transition-state theory on optB88-vdW//r2SCAN+rVV10 predicts that the reaction [C5HF6O2]* + Ru(tmm)(CO)3 → [C5HF6O2]Ru(tmm)(CO)2* + CO (Ru(tmm)(CO)3 = tricarbonyl(trimethylenemethane)ruthenium) at a full inhibitor layer of hexafluoroacetylacetone (enol) (bound by Hhfac + NH2* → C5HO2F6* + NH3; 1.7 per nm²), less one molecule per cell, on amorphous Si3N4 with 4.3 NH2 and 4.3 NH per nm² (1.16 nm² cell, gas at 10 Pa) (remark: not checked against measurements; its edge-sharing tetrahedra may be unusually reactive; one patch of a glass that a learned potential made; the slab has a lower form; with estimated vibrations) has a log10 of the net rate per site in s⁻¹, ignoring competing reactions (150 °C) of -12.6, a log10 of the net rate per site in s⁻¹, ignoring competing reactions (250 °C) of -10.3 and a log10 of the net rate per site in s⁻¹, ignoring competing reactions (350 °C) of -8.7.
optB88-vdW//rev-vdW-DF2 predicts that the Rh(C2H4)(acac) surface species on the (211) facet of Rh (acac: acetylacetonate) (remark: the same calculation in rev-vdW-DF2 missed its lab check) has a formation energy (against Rh(s), CH4(g), H2O(g) and H2(g)) of 4.92 eV.
harmonic transition-state theory on optB88-vdW//rev-vdW-DF2 gives CH2N* → CH2* + N* on the Al-terminated Al3Ta(110) surface (remark: the same calculation in rev-vdW-DF2 missed its lab check on barriers) a log10 of the forward rate constant in s⁻¹ (200 °C) of 1.1, a log10 of the forward rate constant in s⁻¹ (300 °C) of 3.3, a log10 of the forward rate constant in s⁻¹ (400 °C) of 4.8 and a log10 of the backward rate constant in s⁻¹ (300 °C, per site at unit coverages) of 0.3.
r2SCAN+rVV10 predicts that rutile TiO2 with 2 Ti replaced by Al and 1 oxygen vacancy in a supercell of 8 formula units ((110) epilayer commensurately strained on SnO2, most stable atomic arrangement identified, sp. gr. P1) (remark: not checked against measurements) has an effective coordination number of Ti of 4.4, a largest displacement of Ti from its ideal site of 0.45 Å and a largest displacement of O from its ideal site of 0.36 Å.
r²SCAN gives an In atom (bonded to 5 O; 2.76 Å from the defect) at interstitial H (charge +1; as a hydroxyl; nearest metals In at 2.3 Å, In at 2.6 Å, Zn at 2.6 Å, In at 2.6 Å and In at 2.8 Å) in amorphous indium gallium zinc oxide with an atomic ratio of In:Ga:Zn = 4:1:1 (remark: not checked against measurements; a learned potential made the glass; without the cell's charged background, about 0.2 eV higher per unit of positive charge; with the core hole its sign may differ) an initial-state In 1s binding-energy shift (relative to its element's mean in the defect-free film) of -0.15 eV and an initial-state In 1s binding-energy shift (relative to the same atom without the defect) of 0.12 eV.
LAK on r2SCAN geometries predicts that a Zn atom (bonded to 4 O; 2.73 Å from the defect) at interstitial H (charge +1; as a hydroxyl; nearest metals Zn at 2.5 Å, Zn at 2.5 Å, Zn at 2.6 Å, Zn at 2.7 Å and Ga at 3.2 Å) in amorphous In-Ga-Zn oxide (In:Ga:Zn = 1:1:4) (remark: such values missed their lab check; a learned potential made the glass) has a quadrupole coupling C_Q of ⁶⁷Zn of -21.1 MHz.
r2SCAN ΔSCF predicts that an O atom (of a hydroxyl; neighbours Ga at 1.88 Å (which has 4 O), Zn at 1.99 Å (4 O); H at 0.989 Å; 0.99 Å from the defect) at interstitial H (charge +1; as a hydroxyl; nearest metals Ga at 2.4 Å, Zn at 2.4 Å, Zn at 2.4 Å, Zn at 2.7 Å and Zn at 2.9 Å) in amorphous Ga-Zn mixed oxide with a molar Ga-to-Zn ratio of 1:2 (remark: a learned potential made the glass; includes a lasting rearrangement of the glass; without the cell's charged background, about 0.2 eV higher per unit of positive charge) has a core-level O 1s binding-energy shift (relative to its element's mean in the defect-free film) of 1.12 eV.
rev-vdW-DF2 on r2SCAN+rVV10 geometries predicts that individual Ru atom on a free-standing 1H-MoSe2 membrane with a defect cut from its upper face by removing one Mo and three Se atoms bonded to it (remark: the same calculation in r2SCAN+rVV10 missed its lab check) has a binding energy (at its deepest site, against the free atom, positive if bound) of 7.34 eV, an energy relative to the free atom (at the transition state for passing through) of -6.23 eV, an energy relative to an adatom on the pristine sheet (at its deepest site) of -4.54 eV and an energy relative to an adatom on the pristine sheet (at the transition state for passing through) of -3.43 eV.
HSE06-D3(BJ)//r2SCAN+rVV10 gives the ligand transfer F* + AlCl(CH3)2 → Cl* + AlF(CH3)2, which hands Cl to a top Sc atom (originally bonded to 5 F) on fivefold-coordinated site on ScF3(100) (1.62 nm² surface cell) (remark: r2SCAN+rVV10 missed its lab check on barriers; a lower path may exist; no saddle was found) an activation barrier (from the adsorbed state) of 2.13 eV.
ωB97M-V//ωB97X-D3(BJ) predicts that the gas-phase dissociation MoCp2(OMe)⁺ → MoCp(OMe) + Cp⁺ (remark: not checked against measurements) has a dissociation energy at 0 K of 6.03 eV.
PBEsol ΔSCF on r2SCAN+rVV10 geometries gives an N atom (in C9H17HfN2; bonded to 2 C and Hf) of reacted HfCp(NMe2)3 (split into C9H17HfN2 (on Mo and O) and C2H6N (on Mo)) on Mo(110) surface with a 1/2 ML (2×1) oxygen overlayer in threefold sites (adsorption density 0.89 nm⁻²) (remark: its lab check passed, but had no case like this; other products may be lower; the hole is probably overscreened in this small cell) a core-level N 1s binding energy (from the Fermi level, calibrated to one measured line) of 398.10 eV.
scalar-relativistic LDA predicts that an isolated pair of neutral Y and Ir atoms (lowest electronic state found, relative to the separate atoms) (remark: not checked against measurements; lacks spin-orbit coupling, which matters here) has an interaction energy (1.1 Å apart) of 134.7 eV, an interaction energy (1.2 Å apart) of 80.07 eV, an interaction energy (1.3 Å apart) of 46.11 eV, an interaction energy (1.4 Å apart) of 24.77 eV, an interaction energy (1.5 Å apart) of 11.39 eV and an interaction energy (1.6 Å apart) of 3.094 eV.
HSE06 on r2SCAN+rVV10 geometries gives an isolated slab with 6 metal-atom layers built from bulk P21/c HfO2 in the (100) orientation (1 substitutional (NH)_O per 27 Å² of each surface) (remark: not checked against measurements; sensitive to the arrangement of H; the k-mesh can miss a band edge) an ionisation energy (mean of both faces) of 6.82 eV, an electron affinity (mean of both faces) of 1.65 eV and a calculated band gap (counting any surface states) of 5.2 eV.
r2SCAN+rVV10 gives Zn/Nb co-doped rocksalt GaN with 16.7% Zn and 8.33% Nb on the cation sites (zero stress, one Ga36Zn8Nb4N48 special quasirandom structure (SQS)) an effective coordination number of Ga of 5.8, a mean bond length of Ga of 2.105 Å, an effective coordination number of Nb of 5.4, a mean bond length of Nb of 2.078 Å, an effective coordination number of Zn of 5.8 and a mean bond length of Zn of 2.193 Å.
r2SCAN+rVV10 gives a free-standing (110) film of 16 cation layers cut from zinc blende (F-43m) GaN (indices defined for lattice constants 4.5, 4.5, 4.5 Å, nothing adsorbed) (remark: not checked against measurements; the k-mesh can miss a band edge) an electron affinity (from the bulk band edge, mean of both faces) of 4.04 eV.
LAK on r2SCAN geometries gives a Zn atom (bonded to 4 O; to 5 O without the defect; 3.80 Å from the defect) at an O vacancy holding one H (charge +1; as H on metal; the missing O was bonded to 1 In, 1 Ga and 1 Zn; nearest metals Zn at 1.8 Å, Ga at 2.0 Å, In at 2.7 Å, Zn at 3.3 Å and Zn at 3.4 Å) in amorphous In-Ga-Zn oxide (In:Ga:Zn = 5:1:6) (remark: such values missed their lab check; a learned potential made the glass) a quadrupole coupling C_Q of ⁶⁷Zn of 18.0 MHz.
GGA-PBEsol gives Ag at the Σ19 (331)[1-10] symmetric tilt grain boundary in fcc Cu (one solute atom per 1.11 nm²) (remark: only its sign in r2SCAN was checked against measurements) a Rice-Wang change in the work of separation per solute atom (negative if embrittling) (solute at its most stable site on either fracture surface) of -0.39 eV.
ωB97M-V//ωB97X-D3(BJ) gives the gas-phase dissociative ionization e⁻ + HfCp2Br → HfCp2 + Br⁺ + 2 e⁻ (remark: not checked against measurements; a ground state's spin is unsure) a thermochemical threshold energy at 0 K of 16.51 eV.
r2SCAN+rVV10 predicts that a free-standing rutile (P42/mnm) TiO2(001) slab with 10 cation layers (2 by 2 cell, each surface having taken up 2 H2O for every 84 Å²) (remark: this method missed its lab check) has a surface energy (mean of both faces, relative to the crystal and free H2O at 0 K) of 1.1 J/m2 and an energy change from the bare film (per H2O taken up, negative if favorable) of -1.426 eV.
DD-RSH-CAM gives Ga on Al's site in alpha-AlF3 in R-3c (remark: this charge state isn't settled) a distance from the Ga atom to its nearest neighbour, F (charge +1) of 1.76 Å, a displacement of the Ga atom from the lattice site (charge +1) of 0.29 Å, a distance from the Ga atom to its nearest neighbour, F (charge 0) of 1.84 Å, a displacement of the Ga atom from the lattice site (charge 0) of 0.00 Å, a distance from the Ga atom to its nearest neighbour, F (charge -2) of 1.99 Å and a displacement of the Ga atom from the lattice site (charge -2) of 0.72 Å.
HSE gives the point defect Pt_{Si} in sinoite (disilicon dinitride oxide) an emission width at 300 K (hole capture at charge -2) of 0.69 eV.
ωB97M-V//ωB97X-D3(BJ) gives the gas-phase reaction between MoO2Br2 and HCHO yielding the addition product Mo(HCOO)(OH)Br2 (remark: not checked against measurements) a reaction enthalpy at 298 K of -71.5 kJ/mol, a Gibbs energy of reaction at 100 °C and 1 bar of -17.9 kJ/mol, a Gibbs energy of reaction at 200 °C and 1 bar of -3.2 kJ/mol, a Gibbs energy of reaction at 300 °C and 1 bar of 11.4 kJ/mol and a Gibbs energy of reaction at 400 °C and 1 bar of 25.8 kJ/mol.
r²SCAN gives platinum in Fm-3m, cubic (pure shear stress on the (111) plane in the [1-10] direction) (remark: a lower, probably false magnetic state was set aside) a volume change (at 7% shear strain) of 0.2 %.
B3LYP-D4/C-PCM with no outer waters gives [Cu(C2H3N3)2]+ (solvent: water) (linear, singlet, ligand bound by 2 ring N, protonated at ring N ×2; ligand, in any protonation state: 1,2,4-triazole) a N-H bond length of the most positive H of 1.021 Å, a zero-point energy of 326.2 kJ/mol and a coordination number of Cu of 2.